Calculated properties

We ran DFT (PBEsol) on the (10-10) face of YPt2Al (P63/mmc, No. 194) (7.5 Å thick) and found that its γ_surf is 2.00 J/m².

When VIr3 (Pm-3m, No. 221) is calculated with AM05, the N(E) within ~0.4 eV of EF is 0.692 states/eV per atom.

We ran r²SCAN+D3(BJ)-ATM on a sheet of HfSn2S3Se3 (R3) (1 layer) and found that its cleavage energy is 0.23 J/m².

We ran DFT (PBEsol) on Rh_Ta (site 1 of 2) in β-BiTaO4 (1 out of 4) and found that its substitution energy is 8.65 eV.

When the (11-20) face of BaSrPd2P2 (P-3m1, No. 164) (6.2 Å thick) is calculated with DFT (PBEsol), the WF is 3.15 eV.

When a neutral vanadium-on-Ru antisite in TiV2Ru (F-43m, No. 216) (32-site supercell) is calculated with MGGAC, the N(E) within ~0.4 eV of EF is 1.205 states/eV per atom.

When RhNi (I41/amd) is calculated with mBEEF (remark: doubtful: a missing or small moment may come from starting with too little spin, or none), the N(E) within ~0.2 eV of EF is 1.429 states/eV per atom.

When the (010) face of Cd3SSe2 (Cc, No. 9) (12.7 Å thick) is calculated with DFT (PBEsol), the theoretical Eg^dir is 1.192 eV.

When the (100) surface of Eu2CN2Cl2 (C2/m) (14.2 Å film) is calculated with HSE12, the total magnetic moment per atom is 2.00 μB per atom.

We ran DFT (PBEsol) on Au2PdSn (I-4m2, No. 119) and found that its N(E) within ~0.4 eV of EF is 0.449 states/eV per atom.

We ran HSE06 hybrid DFT on Al_Sn in Cu2CdSnS3Se (Cm, No. 8) (1 out of 4) and found that its substitution energy is -1.05 eV.

We ran HSE06 hybrid DFT on Ti_Al in A15 V3Al (1 out of 8) and found that its N(E) within ~0.4 eV of EF is 0.651 states/eV per atom, its spin polarization ratio near the Fermi energy is -36.35 % and its largest on-site spin moment is 0.584 μ_B.